compound  symmetry  system  method  result
Sr2OI2  Ibam  +1% biaxial strain in the (100) plane  r2SCAN meta-GGA  total energy per atom referenced to zero strain 0.779 meV/atom; average in-plane stress (tensile positive) 0.386 GPa
Sc3Pd2Ni  P4/mmm  -3% uniaxial strain along [110]  MACE-MPA-0 (machine-learned potential)  total energy per atom referenced to zero strain 5.115 meV/atom; longitudinal stress in uniaxial tension (+) or compression (−) -3.066 GPa
periclase (MgO)  -  +1% uniaxial strain along [001]  LAK  total energy per atom referenced to zero strain 0.648 meV/atom; longitudinal stress in uniaxial tension (+) or compression (−) 2.515 GPa
RbAg2RhF6  R-3  -0.8% biaxial strain in the (11-20) plane  r2SCAN meta-GGA  total energy per atom referenced to zero strain 0.278 meV/atom; average in-plane stress (tensile positive) -0.337 GPa
B5Bi2As2Sb  R3m  +1% biaxial strain in the (0001) plane  DFT (PBEsol)  total energy per atom referenced to zero strain 2.689 meV/atom; average in-plane stress (tensile positive) 2.481 GPa
InAlN2  R3m  +3% biaxial strain in the (10-10) plane  SevenNet-0 (machine-learned potential)  total energy per atom referenced to zero strain 21.36 meV/atom; average in-plane stress (tensile positive) 8.298 GPa
MgZn4O5  I4/mmm  +1.5% biaxial strain in the (100) plane  r2SCAN meta-GGA  total energy per atom referenced to zero strain 4.636 meV/atom; average in-plane stress (tensile positive) 4.961 GPa
PbTe  P63/mmc  +1.6% uniaxial strain along [11-20], other dimensions held  GFN1-xTB (tight binding)  total energy per atom referenced to zero strain 2.444 meV/atom; longitudinal stress in uniaxial tension (+) or compression (−) 1.675 GPa